Computed values

Q: What does B2GP-PLYP-D3(BJ)//ωB97X-D3(BJ) give for the gas-phase dissociation RuCpMe(CO)2 → RuCpMe(CO) + CO (remark: not checked against measurements)?
A: The D_0 is 2.33 eV.

Q: What does dielectric-dependent range-separated hybrid r²SCAN give for OH on S's site in free-standing monolayer 1T-SnS2 (remark: depends on the cell's size; such values missed their lab check)?
A: The (0/-) thermodynamic transition level above the valence band edge is 3.06 eV, the (0/-) thermodynamic transition level below the conduction band edge is 0.52 eV and the (0/-1) charge transition level relative to the vacuum level is -4.96 eV.

Q: What does LAK on r²SCAN geometries give for a Zn atom (bonded to 3 O; 1.56 Å from the defect) at an O vacancy (charge 0; the missing O was bonded to 1 In and 2 Zn; nearest metals Zn at 1.6 Å, In at 1.8 Å, Zn at 2.1 Å, Zn at 3.8 Å and In at 4.0 Å) in a-InGaZnO₄ at a low density of 5.24 g/cm³ (remark: such values missed their lab check; a learned potential made the glass)?
A: The ⁶⁷Zn C_Q is 26.5 MHz.

Q: What does rev-vdW-DF2 give for the band of the bend of NH bonded to two Si (the highest in wavenumber of 4 such; one mode per cell) at the reacting site after the step N-HfCl3* + NH3 → N-HfCl2(NH2)* + HCl (earlier: HfCl4 binds at N-H and loses Cl as HCl) on β-Si3N4(0001) with 6.0 NH2 and 6.0 NH per nm² (1.5 nm² cell) (remark: such values missed their lab check in r2SCAN+rVV10; the product may have lower forms)?
A: The ν̃_harm is 1266 1/cm.

Q: What does rev-vdW-DF2 give for an adlayer of CN on Ni/Si-terminated NiSi(111) (1.16 nm² cell) (remark: not checked against measurements; the surface itself rearranges; at best metastable in rev-vdW-DF2)?
A: The average formation energy per adsorbate at a coverage of 13.8 nm⁻², relative to gas-phase CH₄, NH₃ and H₂ is 3.26 eV.

Task: estimate the r²SCAN+rVV10 with HSE06 band edges result for a substitutional O impurity at the Se site in 2H-MoSe₂ (optimal growth conditions for doping, O at -3.24 eV and Se at -1.13 eV on a chemical-potential scale where the pure elements are 0) (remark: not checked against measurements).
Answer: defect formation energy at the valence band maximum (q = 0) 0.72 eV and ΔH_f (E_F = E_VBM + E_g/2) 0.72 eV

Q: What does harmonic transition-state theory on rev-vdW-DF2 give for the reaction SiH3Cl* → SiH2Cl* + H* on Si-terminated C54-TiSi2(111) precovered with 10.3 Cl per nm² (1.36 nm² cell) (remark: this method missed its lab check on clean surfaces' barriers; the surface itself rearranges; the layer rearranges into a lower form than its reference; the layer has a lower arrangement that the search missed; counts from the reactant's rearranged layer; the top may be too high, as its layer is in a higher form than the reactant's; may include a further rebuilding of the surface)?
A: The log10 of the rate constant of the forward reaction in s⁻¹ at 200 °C is -2.5, the log10 of the rate constant of the forward reaction in s⁻¹ at 300 °C is -0.1 and the log10 of the rate constant of the forward reaction in s⁻¹ at 400 °C is 1.5.

Task: estimate the HSE06 on r²SCAN geometries result for an In atom (neighbours O at 2.02, 2.08, 2.15, 2.16 and 2.24 Å; nearest metal Ga at 3.35 Å; 3.83 Å from the defect) at an O vacancy (charge +1; the missing O was bonded to 1 In and 2 Ga; nearest metals Ga at 1.5 Å, Ga at 2.1 Å, In at 2.2 Å, Ga at 3.4 Å and Ga at 3.4 Å) in amorphous In-Ga oxide (In:Ga = 1:2) (remark: not checked against measurements; a learned potential made the glass; this method's Ga and In couplings were 30 to 70% too small in two measured radicals; the isotropic part lacks core polarization; this form is never the stable one in HSE06).
Answer: Fermi contact term for ¹¹⁵In -9.7 MHz, ¹¹⁵In A-tensor principal value (smallest by absolute value) -9.4 MHz, ¹¹⁵In hyperfine coupling tensor principal component (intermediate in magnitude) -9.7 MHz and principal value of A(¹¹⁵In) with the largest magnitude -9.9 MHz